First-principles data

A substitutional germanium impurity at the gallium site (site 1 of 2) in ordered Ga0.5Al0.5BN2 in P3m1 (12.5% Ge substitution) was studied in r2SCAN, where its a-axis length equals 2.856 Å, its c-axis length equals 19.05 Å, its mean distance between the dopant and its 4 nearest neighbours equals 1.915 Å and its lattice volume change on a per-atom basis equals 0.328 %.
Within r2SCAN, a substitutional phosphorus impurity at the carbon site (site 2 of 3) in Sn2Ge7C3 in Cm (1 of 9 replaced) is found to have an a-axis length of 16.41 Å, a cell length b of 3.806 Å, a c-axis length of 7.502 Å, a mean distance between the dopant and its 4 nearest neighbours of 2.426 Å and a lattice volume change on a per-atom basis of 3.064 %.
Within r2SCAN, WPt3Cu2 in P4/mmm is found to have an a-axis length of 2.784 Å, a c-axis length of 10.93 Å, a D_calc of 17.58 g/cm^3, a mean nearest-neighbour distance of 2.661 Å and a minimum nearest-neighbour distance of 2.616 Å.
Sc2IrCo in Fm-3m was studied in r2SCAN, where its a-axis length equals 6.372 Å.
Within HSE06, AgZnGaSe3 in Cm is found to have an a-axis length of 13.62 Å, a cell length b of 4.028 Å, a c-axis length of 5.951 Å, a D_calc of 5.423 g/cm^3, a mean nearest-neighbour distance of 2.451 Å and a cell angle beta (conventional cell) of 115.8 degrees.
Within r2SCAN, CsRbHgTe in F-43m is found to have an a-axis length of 8.824 Å.
ordered Sn1.5Ge2.5C in Imm2 was studied in r2SCAN, where its a-axis length equals 3.857 Å, its cell length b equals 3.900 Å and its c-axis length equals 28.17 Å.
A substitutional magnesium impurity at the aluminum site (site 2 of 4) in Ga2Al4AsSb5 in P3m1 (1 of 16 replaced) was studied in r2SCAN, where its a-axis length equals 4.299 Å, its c-axis length equals 21.18 Å, its mean distance between the dopant and its 4 nearest neighbours equals 2.740 Å and its lattice volume change on a per-atom basis equals 0.464 %.
Within r2SCAN, a substitutional iridium impurity at the gallium site in chalcopyrite copper gallium selenide (1 of 8 replaced) is found to have an a-axis length of 5.630 Å, a c-axis length of 10.96 Å, a mean distance between the dopant and its 4 nearest neighbours of 2.397 Å and a lattice volume change on a per-atom basis of -0.461 %.
Within r2SCAN+D3(BJ), Sb substituting for Mo (site 3 of 3) in TiMo3S5Se3 in Cm (1 in 6) is found to have an a-axis length of 25.51 Å, a cell length b of 3.338 Å, a c-axis length of 5.718 Å, a mean distance between the dopant and its 6 nearest neighbours of 2.596 Å and a lattice volume change on a per-atom basis of 4.064 %.
In3GaAl2N6 in C2 was studied in r2SCAN, where its a-axis length equals 10.41 Å, its cell length b equals 4.692 Å and its c-axis length equals 6.680 Å.
Within r2SCAN, V5O12 in P1 is found to have an a-axis length of 4.874 Å, a cell length b of 5.241 Å and a c-axis length of 7.337 Å.
Within r2SCAN, WInO4 in P21/c is found to have an a-axis length of 5.715 Å, a cell length b of 4.758 Å, a c-axis length of 5.695 Å, a D_calc of 8.318 g/cm^3, a mean nearest-neighbour distance of 1.971 Å and a cell angle beta (conventional cell) of 110.8 degrees.
A (001)-oriented slab of Pd6NiAl2 (~12 Å thick ({110} of the parent tetragonal lattice)) was studied in PBEsol, where its a-axis length equals 3.983 Å, its cell length b equals 10.33 Å, its mean nearest-neighbour distance equals 2.524 Å and its thickness between the outermost atoms equals 10.01 Å.
A substitutional aluminum impurity at the zinc site (12-fold site) in Hf3Zn3N in Fd-3m (1 of 12 replaced) was studied in r2SCAN, where its a-axis length equals 11.96 Å, its mean distance between the dopant and its 12 nearest neighbours equals 2.826 Å and its lattice volume change on a per-atom basis equals 0.371 %.
Sc2NiAl4Si2 in I4/mmm was studied in r2SCAN, where its a-axis length equals 3.992 Å, its c-axis length equals 18.59 Å, its D_calc equals 3.507 g/cm^3, its mean nearest-neighbour distance equals 2.524 Å and its minimum nearest-neighbour distance equals 2.394 Å.
A substitutional manganese impurity at the titanium site in Ti2GaN MAX phase (1 of 16 replaced) was studied in r2SCAN, where its a-axis length equals 2.998 Å, its c-axis length equals 13.24 Å, its mean distance between the dopant and its 3 nearest neighbours equals 2.146 Å and its lattice volume change on a per-atom basis equals -0.133 %.
A substitutional germanium impurity at the indium site in MgLaZn2In in I-4m2 (1 of 5 replaced) was studied in r2SCAN, where its a-axis length equals 4.398 Å, its c-axis length equals 11.42 Å, its mean distance between the dopant and its 4 nearest neighbours equals 2.660 Å and its lattice volume change on a per-atom basis equals -1.745 %.
CaAu2In2 in I4/mmm was studied in r2SCAN, where its a-axis length equals 4.363 Å, its c-axis length equals 12.45 Å, its D_calc equals 9.302 g/cm^3, its mean nearest-neighbour distance equals 2.868 Å and its minimum nearest-neighbour distance equals 2.676 Å.
Within r2SCAN, a substitutional zinc impurity at the indium site in Sc3In3TiSe8 in R-3m (1 of 6 replaced) is found to have an a-axis length of 7.682 Å, a c-axis length of 22.11 Å, a mean distance between the dopant and its 6 nearest neighbours of 2.921 Å and a lattice volume change on a per-atom basis of -3.315 %.
A substitutional bromine impurity at the selenium site (site 6 of 6) in ordered In0.875Ga0.125Te0.25Se0.75 in Pm (1 of 12 replaced) was studied in r2SCAN+D3(BJ), where its a-axis length equals 7.065 Å, its cell length b equals 4.125 Å, its c-axis length equals 16.95 Å, its mean distance between the dopant and its 3 nearest neighbours equals 2.783 Å and its lattice volume change on a per-atom basis equals 1.439 %.
Within r2SCAN, Ti6WAl5 in Cmmm is found to have an a-axis length of 4.106 Å, a cell length b of 12.51 Å, a c-axis length of 7.513 Å, a D_calc of 5.217 g/cm^3, a mean nearest-neighbour distance of 2.760 Å and a minimum nearest-neighbour distance of 2.729 Å.
A substitutional tin impurity at the germanium site in Cu2Sb-type manganese aluminum germanide in P4/nmm (25% Sn substitution) was studied in PBEsol, where its a-axis length equals 3.912 Å, its c-axis length equals 5.880 Å, its mean distance between the dopant and its 9 nearest neighbours equals 2.690 Å and its lattice volume change on a per-atom basis equals 4.306 %.
Within r2SCAN, a substitutional tin impurity at the aluminum site in Nb2AlC MAX phase (5.56% Sn substitution) is found to have an a-axis length of 3.110 Å, a c-axis length of 13.97 Å, a mean distance between the dopant and its 12 nearest neighbours of 3.039 Å and a lattice volume change on a per-atom basis of 0.551 %.